First-principles data

a near-interfacial V_O defect (neighbor substitution: 2 Hf → 2 Y) in the all-amorphous HfO$_{2}$/In$_{2}$O$_{3}$ heterostructure (0.0 Å into the a-HfO$_{2}$ from interface 1) was studied in HSE06 hybrid DFT (remark: one site in one model; a lower structure may be missing; a hybrid's energy for a metal is a doubtful reference; not checked against measurements), where its passivation reaction energy (negative if exothermic) exchanging atoms with hcp Y and hcp Hf (Fermi level at mid-gap of amorphous In2O3) equals 3.75 eV.

an O vacancy with 2 Y in place of 2 Hf beside it near the interface of amorphous HfO2 on amorphous InGaZnO4 (0.0 Å into the amorphous HfO2 from interface 1) was studied in HSE06 hybrid DFT (remark: one site in one model; includes a wider rearrangement of the stack; a lower structure may be missing; a nearby site is lower; a lower state of another sort isn't counted; a hybrid's energy for a metal is a doubtful reference; not checked against measurements), where its passivation reaction energy (negative if exothermic) exchanging atoms with hcp Y and hcp Hf (Fermi level at mid-gap of amorphous InGaZnO4) equals 4.22 eV.